Calculated properties

| Formula | Symmetry | Method | Calculated widest gap in the density of states around EF [eV] | Calculated E_LUMO − E_HOMO [eV] |
|---|---|---|---|---|
| AgHS | #12 | TASK | 1.646 | 1.646 |